{"formula": "Cs3FrH4O4", "sg": "P1, no. 1", "xc": "HSE06 hybrid DFT", "cell volume per atom [Å³ per atom]": 20}
{"formula": "La2PdCuO6", "case": "(11-20) film, about 8 Å thick", "xc": "TM", "work function Φ [eV]": 5.5}
{"formula": "HfSbTe", "sg": "Immm, no. 71", "case": "(100) face, 9.6 Å film", "xc": "r²SCAN+rVV10", "density of states within about 0.2 eV of the Fermi energy [states/eV per atom]": 0.259}
{"formula": "CdHg6SeTeS5", "sg": "Cm", "xc": "Stillinger-Weber (force field)", "transverse elastic wave velocity in the polycrystal [km s⁻¹]": 1.746, "elastic-constant Debye temperature T_D [K]": 195.5}
{"formula": "MoNb2", "sg": "I4/mmm, no. 139", "case": "(001) face, 14.6 Å film", "xc": "DFT-LDA", "density of states within about 0.2 eV of the Fermi energy [states/eV per atom]": 1.043}
{"formula": "LaNa3Cl6", "sg": "R-3, no. 148", "case": "(10-10) face, 8.1 Å film", "xc": "r²SCAN+rVV10", "remark": "doubtful: the cell, or its vacuum, may be too small for this result", "E_surf [J/m^2]": 0.3}
{"formula": "ordered Hf0.25Ti0.75N", "sg": "Pmmm, no. 47", "xc": "r2SCAN meta-GGA", "cell volume per atom [Å³ per atom]": 10}
{"formula": "MgTa2Se3S", "sg": "Pmn21", "xc": "GGA-PBEsol", "transverse elastic wave velocity in the polycrystal [km s⁻¹]": 2.517, "elastic-constant Debye temperature T_D [K]": 308.8}
{"formula": "ScZr2In3", "sg": "Cmmm", "xc": "DFT-LDA", "remark": "doubtful: it includes the strain energy of another functional's geometry", "formation energy per atom [eV per atom]": -0.4}
{"formula": "ordered CdS0.5Se0.5", "sg": "Pmmn, no. 59", "case": "(100) face, 3.9 Å film", "xc": "r2SCAN meta-GGA", "computed band-gap energy [eV]": 1.4}
{"formula": "CsCu4Se3", "sg": "P4/mmm", "case": "neutral Se vacancy (4-fold site), 32-atom cell, from the pure elements", "xc": "SOGGA", "remark": "doubtful: it includes the strain energy of another functional's geometry", "formation energy [eV]": 2.5}
{"formula": "Mg2CaAsSb", "sg": "P3m1, no. 156", "case": "neutral Mg antisite on the Ca site (MgCa), 45-atom cell, from the pure elements", "xc": "r²SCAN+rVV10+SOC", "formation energy [eV]": 2.1}
{"formula": "In3NiY3Si2", "sg": "P31m, no. 157", "case": "neutral native Y interstitial (Y_i), 27-atom cell, from the pure elements", "xc": "r2SCAN meta-GGA", "formation energy [eV]": 4.3}
{"formula": "VPO5", "case": "neutral vanadium antisite on the P site in a sheet, 28-atom cell", "xc": "MGGAC", "computed largest spacing between adjacent energy levels near the Fermi level [eV]": 2.214, "computed energy gap between occupied and unoccupied states [eV]": 2.214}
{"formula": "W2Cr5V", "sg": "C2, no. 5", "xc": "TM", "remark": "doubtful: it includes the strain energy of another functional's geometry", "enthalpy of mixing ΔH_mix from the Immm end members V3W and Cr3W [meV per atom]": -37.17}
{"formula": "In3GaTeS3", "sg": "Pm", "xc": "PBEsol+D3(BJ)", "remark": "doubtful: it includes the strain energy of another functional's geometry", "formation energy per atom [eV per atom]": -0.5}
{"formula": "ordered Cd0.25Zn0.75O", "sg": "I-42m, no. 121", "case": "(100) face, 4.7 Å film", "xc": "r2SCAN meta-GGA", "avg. NN distance r_NN [Å]": 1.890, "separation of the film's two opposite outermost atomic planes [Å]": 4.230, "shortest interatomic distance d_min [Å]": 1.819}
{"formula": "Ga8RhSe7", "sg": "Pm", "case": "middle pair", "xc": "PBEsol+DMFT", "long-time d-shell moment in the paramagnet (maximum over sites) [μB]": 0.117, "largest instantaneous d-shell magnetic moment [μB]": 1.149}
{"formula": "Hf3SiO8", "sg": "Immm, no. 71", "xc": "r2SCAN meta-GGA", "ρ [g cm⁻³]": 8.551, "avg. NN distance r_NN [Å]": 1.908, "mean nearest-neighbour (NN) distance of hafnium for a coordination number of 6 [Å]": 2.070}
{"formula": "CsKNaP", "sg": "P-3m1", "case": "(10-10) surface, 4.5 Å film", "xc": "HLE16", "electron affinity χ [eV]": 1.4}
{"formula": "K2Pd3Te4", "sg": "Fmmm", "case": "(001) surface, 6.7 Å film", "xc": "DFT-LDA", "remark": "doubtful: it includes the strain energy of another functional's geometry", "E_surf [J/m^2]": 0.1}
{"formula": "InSbGeTe4", "sg": "R3m", "case": "sheet, 1 layer", "xc": "rev-vdW-DF2", "remark": "doubtful", "electron affinity χ [eV]": 4.6}
{"formula": "Ti2HfSiO8", "sg": "Cmm2, no. 35", "case": "substitutional Bi on the Ti site (BiTi) (site 2 of 2), 1 in 4", "xc": "r²SCAN+rVV10", "remark": "doubtful", "computed largest spacing between adjacent energy levels near the Fermi level [eV]": 0.536}
{"formula": "Zn4Al3", "sg": "P63/m", "case": "(0001) surface, 11.5 Å film", "xc": "HSEsol", "work function Φ [eV]": 4.0}
{"formula": "TaYGe", "sg": "P4/nmm, no. 129", "xc": "GGA-PBEsol", "lowest optical phonon frequency at Γ (imaginary shown as negative) [1/cm]": 112.5}
{"formula": "InNiPtHf", "sg": "F-43m, no. 216", "case": "(110) face, 11.3 Å film", "xc": "r2SCAN meta-GGA", "avg. NN distance r_NN [Å]": 2.681, "separation of the film's two opposite outermost atomic planes [Å]": 9.468, "shortest interatomic distance d_min [Å]": 2.590}
{"formula": "TiHf2N2", "sg": "C2/m, no. 12", "case": "(001) face, 16.9 Å film", "xc": "r2SCAN meta-GGA", "work function Φ [eV]": 3.2}
{"formula": "CaVAs2O8", "sg": "C2/m", "case": "(100) surface, 8.0 Å film", "xc": "r2SCAN meta-GGA", "remark": "doubtful: it includes the strain energy of another functional's geometry", "E_surf [J/m^2]": 1.0}
{"formula": "TaMo6", "sg": "I4/mmm", "xc": "SevenNet-0 (machine-learned potential)", "remark": "without LO-TO splitting", "maximum zone-center phonon frequency (no LO-TO splitting) [1/cm]": 195}
{"formula": "Hg2Sb2O7 pyrochlore", "case": "neutral vacancy on the O sublattice (VO) (4-fold site), 44-atom cell, from the pure elements", "xc": "HSE06 hybrid DFT", "formation energy [eV]": 1.8}
{"formula": "Bi2Si3O9", "sg": "P63/m, no. 176", "case": "substitutional Nb on the Bi site (NbBi), 1 in 4", "xc": "GGA-PBEsol", "net spin magnetisation per cell [μB]": 1.998, "largest on-site spin moment [μB]": 1.298}
{"formula": "Pb3S2Se", "sg": "P4/mmm", "case": "neutral Se vacancy, 24-atom cell", "xc": "DD-r²SCANH", "computed largest spacing between adjacent energy levels near the Fermi level [eV]": 0.436, "computed energy gap between occupied and unoccupied states [eV]": 0.436}